{"formula": "BiAuOSe", "sg": "Cmme", "xc": "DFT-LDA", "remark": "doubtful: it includes the strain energy of another functional's geometry", "formation energy [eV per atom]": -0.7}
{"formula": "NiSbTe", "sg": "P3m1", "xc": "BEEF-vdW", "formation energy [eV per atom]": -0.2}
{"formula": "Rh2FeSc3", "sg": "P4/mmm", "xc": "r2SCAN meta-GGA", "remark": "doubtful", "formation energy [eV per atom]": -0.7}
{"formula": "Zr3TiSi4", "sg": "Cm", "xc": "HSE06 hybrid DFT", "formation energy [eV per atom]": -0.9}